diamond cubic Si, complex formed by substitutional Zn and substitutional N, charge 0, spin 1/2, about Cs symmetry, nucleus: Si with 4 Si at 2.36 to 2.38 Å, 3.86 Å from the atom with the most spin, mean of 2 alike
functional: PBEsol on HSE06 geometries
Voronoi spin population of the atom: 0.026 electrons